free-standing (0001) film of 4 cation layers cut from hexagonal (P-3m1) La₂O₃, indexed using lattice parameters 3.9, 3.9 and 6.1 Å, 2×2 simulation cell, 1 NH₃ per 53 Å² added to each of the two surfaces by r²SCAN+rVV10 (remark: not checked against measurements) → spacing between cation layers 1 and 2 (counted from the surface, mean of both faces) 2.990 Å, spacing between cation layers 2 and 3 (counted from the surface, mean of both faces) 3.098 Å